[r²SCAN] La3AsS3 (space group No. 11), uniaxial [001] strain of -0.8%: volume = 29.1 Å³/atom
[PET-OMAD-S (machine-learned potential)] Co3Si (space group P63/mmc): volume = 10.1 Å³/atom